According to rev-vdW-DF2, an ordered monolayer of the phosphonic acid C11H25O4P (R-PO(OH)2 → RPO3H* + ½ H2, R = 11-hydroxyundecyl) on clean TiN(100) surface (3.74 molecules/nm², 1 per cell) (remark: this kind of calculation missed its lab check; such tilts were far too large) has a polar angle of the tail axis measured from the substrate normal of 50 deg.